Calculated properties

Task: estimate the r2SCAN result for an O atom (bonded to 1 In and 3 Zn; 2.38 Å from the defect) at an O vacancy (charge +2; the missing O was bonded to 1 Ga and 2 Zn; nearest metals Zn at 2.0 Å, Ga at 2.4 Å, Zn at 2.7 Å, Zn at 2.8 Å and Ga at 3.3 Å) in amorphous indium gallium zinc oxide with an atomic ratio of In:Ga:Zn = 2:1:3 (remark: not checked against measurements; a learned potential made the glass; includes a lasting rearrangement of the glass; without the cell's charged background, about 0.2 eV higher per unit of positive charge; with the core hole its sign may differ).
Answer: initial-state oxygen 1s core-electron binding energy minus its mean value in the film without defects 0.47 eV and defect-induced initial-state shift in the O 1s binding energy of the same atom 0.55 eV

Task: estimate the RPBE on rescaled r2SCAN geometries result for a free-standing 4.8 nm thick (110) film of CuAl₂ (space group No. 140) (45 atomic planes, both surfaces truncated at the Al plane 1.35 Å above the next Al plane, current in the [001] direction at 300 K) (remark: not checked against measurements).
Answer: ballistic conductance per unit width for a Fermi level shift of -0.2 eV 54.3 G₀/nm, ballistic conductance per unit width for a Fermi level shift of -0.1 eV 54.8 G₀/nm, ballistic conductance per unit width for a Fermi level shift of +0.1 eV 54.8 G₀/nm and ballistic conductance per unit width for a Fermi level shift of +0.2 eV 53.2 G₀/nm

Q: What does harmonic transition-state theory on optB88-vdW//rev-vdW-DF2 give for the reaction H2* + Br* → HBr* + H* on Si/Ti-terminated C54-TiSi2(131) (axes a < b < c) (remark: the same calculation in rev-vdW-DF2 missed its lab check on barriers; DFT didn't follow the whole path)?
A: The 200 °C forward rate constant per site at unit coverages, log10(k/s⁻¹) is -5.6, the 300 °C forward rate constant per site at unit coverages, log10(k/s⁻¹) is -2.5, the 400 °C forward rate constant per site at unit coverages, log10(k/s⁻¹) is -0.3 and the log10(k_rev/s⁻¹) at 300 °C, per site at unit coverages is 12.1.

Task: estimate the PBEsol on r2SCAN geometries result for Mn on B's site in TiB2 (space group P6/mmm) (remark: not checked against measurements; may not be converged with the cell's size).
Answer: solution energy of Mn relative to bulk Mn and bulk B 6.05 eV

Task: estimate the rev-vdW-DF2 result for an ordered monolayer of the carboxylic acid C12H24O3 (R-COOH → RCOO* + ½ H2, R = 11-hydroxyundecyl) on bare Al(111) (4.15 molecules per nm², 2 per cell).
Answer: number of gauche defects in the tails 0 per cell, average number of bonds formed with the substrate 2 per molecule and bond length ⟨r(O_mol–Al_surf)⟩ 1.93 Å

Task: estimate the r2SCAN on HSE06 geometries result for a defect pair of fluorine incorporated on the carbon sublattice and magnesium incorporated on the silicon sublattice in 4H-SiC (4H polytype, charge 0, spin 1/2, on the hexagonal site of C and the quasi-cubic site of Si, about C1 symmetry, nucleus: Si with 4 C at 1.88 to 1.89 Å, 2.92 Å from the atom with the most spin) (remark: this charge is never the stable one).
Answer: local spin population from Voronoi analysis 0.021 electrons

Q: What does r2SCAN on HSE06 geometries give for a substitutional cobalt atom in diamond-cubic Ge (space group No. 227) (at the measured lattice, charge -1, spin 1, about C3v symmetry, nucleus: Co with 4 Ge at 2.36 to 2.39 Å, part of the defect and with the most spin) (remark: not checked against measurements; sensitive to the k-mesh; rough, as it's sensitive to the k-mesh)?
A: The quadrupolar coupling constant CQ of ⁵⁹Co is 36.0 MHz.

Q: What does G0W0@ωB97X-D3(BJ)//ωB97X-D3(BJ) give for gaseous YH(NHMe)2 (name: hydridobis(methylamido)yttrium) (remark: not checked against measurements)?
A: The ionization energy of occupied level 1, counted from the highest, degenerate levels grouped is 8.5 eV, the ionization energy of occupied level 2, counted from the highest, degenerate levels grouped is 8.7 eV, the ionization energy of occupied level 3, counted from the highest, degenerate levels grouped is 8.9 eV, the ionization energy of occupied level 4, counted from the highest, degenerate levels grouped is 11.1 eV, the ionization energy of occupied level 5, counted from the highest, degenerate levels grouped is 13.8 eV and the ionization energy of occupied level 6, counted from the highest, degenerate levels grouped is 14.6 eV.